Q: What does DD-r2SCANH give for TlGeSbI6 (P312)?
A: The computed energy gap is 2.47 eV.

Q: What does DFT-PBEsol give for ZnHgCd2S4 (R3m, #160)?
A: The V/N is 23.4 Å³/atom.

Task: estimate the DFT-r2SCAN result for ScNaGeO4 (I-4, #82) (remark: without LO-TO splitting).
Answer: highest-frequency Γ mode without LO–TO splitting 832 cm^-1

Task: estimate the r2SCAN+SOC result for InLu2Ge (Amm2, #38).
Answer: formation energy per atom -0.67 eV per atom

Task: estimate the DFT-PBEsol result for W3MoN4 (P3m1).
Answer: unit-cell parameter a 2.895 Å, cell parameter along the c axis 12.71 Å, density 12.66 g/cm³ and mean NN distance 1.983 Å

Task: estimate the DFT-HSE06 result for In6Zr3HfMg2 (I4mm, #107) (external pressure of 1.5 GPa).
Answer: V/N 21.6 Å³/atom

Q: What does PET-OMAD-S (machine-learned potential) give for Al6Zn4AgMg (C2/m, #12)?
A: The V/N is 16.0 Å³/atom.

Task: estimate the DFT-PBEsol result for Al3TaTi2 (P-3m1, #164).
Answer: formation energy per atom -0.25 eV per atom